Computed values

Task: estimate the optPBE-vdW result for a (110)-oriented surface of tetragonal SrLa5In4 (P4/mmm) (8.3 Å film).
Answer: computed band gap 0.00 eV

Task: estimate the DFT-HSE06 result for a (100)-oriented surface of orthorhombic GaAlNAs (Pmn21) (5.2 Å film) (remark: doubtful: it includes the strain energy of another functional's geometry).
Answer: surface energy per unit area 0.85 J m-2